[TM] orthorhombic Ta2NbSnS8 (Pmm2, #25): average DOS within approximately ±0.4 eV of the Fermi level = 0.492 states/eV per atom